First-principles data

At the r²SCAN ΔSCF on r²SCAN+rVV10 geometries level, a C atom (in CH3; bonded to 3 H, and to C of the surface) of reacted InMe3 (split into C2H6In (on O) and C2H6 (with CH3 from the slab, with no bond to the surface)) on low-cristobalite SiO2(101) covered with OCH3 at an areal density of 4.9 nm⁻² (coverage = 0.61/nm2) (remark: not checked against measurements; other products may be lower) shows a C 1s binding energy shift with respect to C bound to 3 H and one In in gaseous trimethylindium of 0.34 eV, an initial-state C 1s binding energy shift vs. C bonded to 3 H and In in gas-phase InMe3 of 0.29 eV and a screening contribution to the C 1s binding-energy shift relative to C bonded to 3 H and In in trimethylindium vapour of 0.05 eV.